## hafnium niobium nitride (HfNb2N) [P4/nmm, No. 129]
DFT (PBEsol) results
shear modulus (Hill average): 64.80 GPa
Young's modulus (Hill average): 176.3 GPa
elastic constant C11: 290.0 GPa
elastic constant C12: 166.7 GPa
elastic constant C13: 163.3 GPa
elastic constant C33: 327.7 GPa

## Cd3MgSTe3 [P3m1]
PET-MAD-S 1.6+D3(BJ) (machine-learned potential) results
shear modulus (Hill average): 10.63 GPa
Young's modulus (Hill average): 29.45 GPa
elastic constant C11: 58.88 GPa
elastic constant C12: 36.11 GPa
elastic constant C13: 30.60 GPa
elastic constant C33: 71.27 GPa

## silver zinc scandium selenide (AgZnScSe3) [Cm, No. 8]
DFT (PBEsol) results
shear modulus (Hill average): 7.78 GPa
Young's modulus (Hill average): 22.35 GPa
Poisson's ratio (Hill average): 0.435
longitudinal speed of sound in a polycrystal: 3.687 km/s
transverse speed of sound in a polycrystal: 1.248 km/s

## calcium sulfide (Ca6S5) [C2/m, No. 12]
PET-MAD-S 1.6+D3(BJ) (machine-learned potential) results
shear modulus (Hill average): 37.09 GPa
Young's modulus (Hill average): 90.36 GPa
Poisson's ratio (Hill average): 0.218
longitudinal speed of sound in a polycrystal: 6.449 km/s
transverse speed of sound in a polycrystal: 3.872 km/s
elastic Debye temperature: 439.3 K

## HfTiNbIn intermetallic [P4mm, No. 99]
MACE-MPA-0 (machine-learned potential) results
shear modulus (Hill average): 42.35 GPa
Young's modulus (Hill average): 112.4 GPa
elastic constant C11: 133.7 GPa
elastic constant C12: 92.80 GPa
elastic constant C13: 87.51 GPa
elastic constant C33: 180.9 GPa

## WMo8 intermetallic [I4/mmm, No. 139]
EAM (force field) results
shear modulus (Hill average): 126.9 GPa
Young's modulus (Hill average): 329.9 GPa
elastic constant C11: 464.1 GPa
elastic constant C12: 179.7 GPa
elastic constant C13: 179.7 GPa
elastic constant C33: 464.1 GPa

## lanthanum molybdenum oxide (La6MoO12) [R-3, No. 148]
DFT (PBEsol) results
shear modulus (Hill average): 53.84 GPa
Young's modulus (Hill average): 142.2 GPa
elastic constant C11: 205.2 GPa
elastic constant C12: 107.3 GPa
elastic constant C13: 87.75 GPa

## MgZrCu intermetallic [P4/nmm, No. 129]
EAM (force field) results
remark: doubtful: it relaxed to a cell whose proportions differ from the given one's by over 8%
shear modulus (Hill average): 27.66 GPa
Young's modulus (Hill average): 72.22 GPa
elastic constant C11: 79.54 GPa
elastic constant C12: 57.14 GPa
elastic constant C13: 50.76 GPa
elastic constant C33: 80.03 GPa

## ordered LaZnAs0.5P0.5 [C2/m, No. 12]
PET-OMat-S (machine-learned potential) results
shear modulus (Hill average): 42.17 GPa
Young's modulus (Hill average): 105.8 GPa
highest zone-centre vibration of the computed cell: 315.4 cm⁻¹
energy of mixing from LaZnAs and LaZnP in the P63/mmc structure: 4.823 meV/atom
Poisson's ratio (Hill average): 0.254
longitudinal speed of sound in a polycrystal: 4.445 km/s

## WSi5C6 [C222, No. 21]
PET-OMat-S (machine-learned potential) results
shear modulus (Hill average): 121.3 GPa
Young's modulus (Hill average): 302.5 GPa
Poisson's ratio (Hill average): 0.247
longitudinal speed of sound in a polycrystal: 8.515 km/s
transverse speed of sound in a polycrystal: 4.933 km/s
elastic Debye temperature: 732.8 K

## lithium magnesium tin telluride (Li2MgSnTe4) [P2/m, No. 10]
PET-OMat-S (machine-learned potential) results
shear modulus (Hill average): 16.16 GPa
Young's modulus (Hill average): 41.07 GPa
Poisson's ratio (Hill average): 0.271
longitudinal speed of sound in a polycrystal: 3.159 km/s
transverse speed of sound in a polycrystal: 1.771 km/s
elastic Debye temperature: 195.9 K

## CdY3C [Pm-3m]
MACE-MPA-0 (machine-learned potential) results
shear modulus (Hill average): 42.68 GPa
Young's modulus (Hill average): 107.0 GPa
elastic constant C11: 128.9 GPa
elastic constant C12: 44.08 GPa
elastic constant C44: 42.88 GPa
Poisson's ratio (Hill average): 0.254

## BaSrZrPdO6 [F-43m, No. 216]
LC-ωPBE results
shear modulus (Hill average): 111.0 GPa
Young's modulus (Hill average): 278.4 GPa
highest zone-centre vibration of the computed cell: 842.8 cm⁻¹
Poisson's ratio (Hill average): 0.254
longitudinal speed of sound in a polycrystal: 7.148 km/s
transverse speed of sound in a polycrystal: 4.104 km/s

## Th2P2Se [P-3m1, No. 164]
DFT (PBEsol) results
shear modulus (Hill average): 26.53 GPa
Young's modulus (Hill average): 72.40 GPa
elastic constant C11: 127.2 GPa
elastic constant C12: 75.62 GPa
elastic constant C13: 80.97 GPa
elastic constant C33: 89.40 GPa

## kesterite BeCu2SnSe4
SevenNet-0 (machine-learned potential) results
shear modulus (Hill average): 19.84 GPa
Young's modulus (Hill average): 53.80 GPa
elastic constant C11: 81.01 GPa
elastic constant C12: 54.11 GPa
elastic constant C13: 52.76 GPa
elastic constant C33: 78.70 GPa

## beryllium cadmium mercury telluride (BeCd2Hg3Te6) [P3m1, No. 156]
DFT (PBEsol) results
shear modulus (Hill average): 14.68 GPa
Young's modulus (Hill average): 39.55 GPa
elastic constant C11: 63.10 GPa
elastic constant C12: 32.83 GPa
elastic constant C13: 30.02 GPa
elastic constant C33: 77.72 GPa

## SrMg3Pd2 intermetallic [P6/mmm, No. 191]
PET-OMat-S (machine-learned potential) results
shear modulus (Hill average): 25.48 GPa
Young's modulus (Hill average): 65.51 GPa
elastic constant C11: 73.27 GPa
elastic constant C12: 30.07 GPa
elastic constant C13: 40.88 GPa
elastic constant C33: 97.03 GPa

## NiRhAl2 intermetallic [R3m, No. 160]
PET-OMat-S (machine-learned potential) results
shear modulus (Hill average): 66.50 GPa
Young's modulus (Hill average): 171.6 GPa
elastic constant C11: 212.7 GPa
elastic constant C12: 95.51 GPa
elastic constant C13: 72.28 GPa
elastic constant C33: 336.3 GPa

## HfCoZn [Cmcm]
MACE-MPA-0 (machine-learned potential) results
shear modulus (Hill average): 71.38 GPa
Young's modulus (Hill average): 185.4 GPa
Poisson's ratio (Hill average): 0.299
longitudinal speed of sound in a polycrystal: 4.733 km/s
transverse speed of sound in a polycrystal: 2.536 km/s
elastic Debye temperature: 341.1 K

## W3SiGe5 [C2, No. 5]
DFT (PBEsol) results
shear modulus (Hill average): 112.9 GPa
Young's modulus (Hill average): 284.0 GPa
highest zone-centre vibration of the computed cell: 352.1 cm⁻¹
energy of mixing from WSi2 and WGe2 in the P6222 structure: 14.67 meV/atom
Poisson's ratio (Hill average): 0.258
longitudinal speed of sound in a polycrystal: 5.398 km/s

## ordered HgSe0.75Te0.25 [Amm2, No. 38]
DFT (PBEsol) results
shear modulus (Hill average): 13.74 GPa
Young's modulus (Hill average): 37.67 GPa
highest zone-centre vibration of the computed cell: 167.8 cm⁻¹
Poisson's ratio (Hill average): 0.371
longitudinal speed of sound in a polycrystal: 2.888 km/s
transverse speed of sound in a polycrystal: 1.310 km/s

## ordered Cd0.4Zn0.6S0.4Te0.6 [R3m, No. 160]
Stillinger-Weber (force field) results
shear modulus (Hill average): 27.77 GPa
Young's modulus (Hill average): 72.80 GPa
elastic constant C11: 106.6 GPa
elastic constant C12: 48.12 GPa
elastic constant C13: 40.94 GPa
elastic constant C33: 104.3 GPa

## ordered CsLiCdSe1.5S0.5 [C2, No. 5]
PET-MAD-S 1.6 (machine-learned potential) results
shear modulus (Hill average): 14.79 GPa
Young's modulus (Hill average): 36.78 GPa
Poisson's ratio (Hill average): 0.244
longitudinal speed of sound in a polycrystal: 3.089 km/s
transverse speed of sound in a polycrystal: 1.798 km/s
elastic Debye temperature: 195.4 K

## AgAl2AsTe2 [I-4m2, No. 119]
PET-MAD-S 1.6 (machine-learned potential) results
shear modulus (Hill average): 21.67 GPa
Young's modulus (Hill average): 57.05 GPa
elastic constant C11: 89.02 GPa
elastic constant C12: 23.44 GPa
elastic constant C13: 40.94 GPa
elastic constant C33: 78.09 GPa